CrCuSeTe in #156 / MACE-MPA-0 (machine-learned potential) / lowest zone-centre optic mode frequency (negative when imaginary): 43.58 cm^-1